1. chlorine interstitial defect in amorphous In-Ga-Zn oxide of metal composition In:Ga:Zn = 5:1:3, at a site where it rests at charge -1 as a chloride ion, with Cl bonded to Zn at 2.24 Å, Zn at 2.62 Å, In at 2.64 Å, Fermi level at the conduction band minimum, against ½Cl2: HISS (remark: a learned potential made the glass; not checked against measurements; one site in one model; includes a lasting rearrangement of the glass) E_form, charge state -1 -1.31 eV